Computed values

orthorhombic HfMoCo2Si2 (Pmn21)
functional: MACE-MPA-0 (machine-learned potential)
lowest optical phonon at the zone centre (negative if imaginary): 101.0 cm⁻¹

tetragonal NaLiAsPN4 (I-4)
functional: PET-OMAD-S (machine-learned potential)
lowest optical phonon at the zone centre (negative if imaginary): 168.3 cm⁻¹

4H-ZnS (P63mc), -2.25% biaxial strain in the (0001) plane
functional: GGA-PBEsol
lowest optical phonon at the zone centre (negative if imaginary): 49.52 cm⁻¹

trigonal HfCrN2 (P-3m1)
functional: PET-OMat-S (machine-learned potential)
lowest optical phonon at the zone centre (negative if imaginary): 143.8 cm⁻¹

hcp Cu (P63/mmc)
functional: r²SCAN
lowest optical phonon at the zone centre (negative if imaginary): 111.4 cm⁻¹

monoclinic Cu2ScAlO4 (C2/m), at the lattice parameters of Cu2InAlO4
functional: GGA-PBE
lowest optical phonon at the zone centre (negative if imaginary): 89.83 cm⁻¹
mean electronic relative permittivity: 5.717

orthorhombic WSbO5 (Pnma)
functional: PET-MAD-S 1.6 (machine-learned potential)
lowest optical phonon at the zone centre (negative if imaginary): -242.6 cm⁻¹

trigonal In4ScAlN6 (P3m1)
functional: GGA-PBEsol
lowest optical phonon at the zone centre (negative if imaginary): 48.22 cm⁻¹

FeSi-type RuSi (P213)
functional: SevenNet-0 (machine-learned potential)
lowest optical phonon at the zone centre (negative if imaginary): 101.2 cm⁻¹

tetragonal Na4H3F (P4/mmm), shear strain of +2.25% between the [110] and [001] directions
functional: SevenNet-l3i5 (machine-learned potential)
lowest optical phonon at the zone centre (negative if imaginary): 92.69 cm⁻¹

monoclinic ordered Sn0.125Si0.875C (Pm), shear strain of +4.5% between the [010] and [001] directions
functional: r²SCAN
lowest optical phonon at the zone centre (negative if imaginary): 126.6 cm⁻¹
mean electronic relative permittivity: 6.988
long-wavelength refractive index (mean over directions): 2.643

monoclinic Sr2CP2Cl2 (C2/m)
functional: GGA-PBE
lowest optical phonon at the zone centre (negative if imaginary): 47.18 cm⁻¹
mean electronic relative permittivity: 4.657
long-wavelength refractive index (mean over directions): 2.158

trigonal Ru2IrCo (P3m1)
functional: MACE-MPA-0 (machine-learned potential)
lowest optical phonon at the zone centre (negative if imaginary): 38.66 cm⁻¹

orthorhombic CrTa (Cmmm)
functional: MACE-MPA-0 (machine-learned potential)
lowest optical phonon at the zone centre (negative if imaginary): 172.7 cm⁻¹

tetragonal BaSnO2 (P4mm)
functional: optB88-vdW
lowest optical phonon at the zone centre (negative if imaginary): 123.3 cm⁻¹

tetragonal Cd2HgS3 (I-4m2), +2% equibiaxial strain in (001)
functional: GGA-PBEsol
lowest optical phonon at the zone centre (negative if imaginary): 35.33 cm⁻¹